- reaction Cu(hfac)* + O* → Cu* + CF3C(O)2CHC(CF3)O* on Cu(111), hfac: hexafluoroacetylacetonate: r2SCAN+rVV10//rev-vdW-DF2 (remark: the same calculation in rev-vdW-DF2 missed its lab check; the saddle is only one stage's, and another may be higher; DFT didn't follow the whole path) E_a relative to separately adsorbed reactants 0.43 eV
- reaction Ru(Me-amd)* + H* → Ru* + HMe-amd* on Al-terminated RuAl(100), HMe-amd: N,N'-dimethylacetamidine, Me-amd: N,N'-dimethylacetamidinate: optB88-vdW//rev-vdW-DF2 (remark: the same calculation in rev-vdW-DF2 missed its lab check; the saddle is only one stage's, and another may be higher; a lower path, on which other bonds change too, may exist; DFT didn't follow the whole path) E_a relative to separately adsorbed reactants 1.37 eV
- reaction Rh(cod)(Cp)* + O* → Rh(cyclo[CCH2CH2CHCHCH2CH2CH])(Cp)* + OH* on Rh(211), cod: 1,5-cyclooctadiene: rev-vdW-DF2 (remark: this method missed its lab check) E_a relative to separately adsorbed reactants 0.64 eV
- step in which adsorbed Ir(CH2CHCH2)(CO)3 and adsorbed O react to give adsorbed Ir(CH2CHCH)(CO)3 and adsorbed OH on Ir(211): rev-vdW-DF2 (remark: this method missed its lab check; the barrier may be far too high, as the path may not begin at the reactant's lowest pose; further bonds break past the saddle) E_a relative to separately adsorbed reactants 1.90 eV
- the reaction Co(CH2CHCH2)(CO)3* + H* → Co(CO)3* + CH3CHCH2* on Si-terminated CoSi2(111): optB88-vdW//rev-vdW-DF2 (remark: the same calculation in rev-vdW-DF2 missed its lab check; an adsorbed state has a lower form, perhaps behind a barrier; the path may rise further; a lower path, on which other bonds change too, may exist; only an estimate, as no saddle converged) E_a relative to separately adsorbed reactants 0.92 eV
- reaction Ni(EtCp)2* + H* → Ni(EtCp)* + EtCpH* on Ni-terminated δ-Ni2Si(100) (axes b < a < c), EtCpH: 1-ethylcyclopentadiene: r2SCAN+rVV10//rev-vdW-DF2 (remark: the same calculation in rev-vdW-DF2 missed its lab check; the path may rise further; only an estimate, as no saddle converged) E_a relative to separately adsorbed reactants 0.92 eV
- the reaction Ti(N(CH3)2)(NH2)* + H* → Ti(NH2)* + HN(CH3)2* on N/Ti-terminated TiN(100): r2SCAN+rVV10//rev-vdW-DF2 (remark: the same calculation in rev-vdW-DF2 missed its lab check; the saddle is only one stage's, and another may be higher; DFT didn't follow the whole path) E_a relative to separately adsorbed reactants 1.99 eV
- elementary step Al(CH3)3* + ScBr3* → Al(CH3)3Br* + ScBr2* on Al/Sc-terminated Al3Sc(111): r2SCAN+rVV10//rev-vdW-DF2 (remark: the same calculation in rev-vdW-DF2 missed its lab check; the saddle is only one stage's, and another may be higher; DFT didn't follow the whole path; the top lies below the separated reactants or products) E_a relative to separately adsorbed reactants 0.77 eV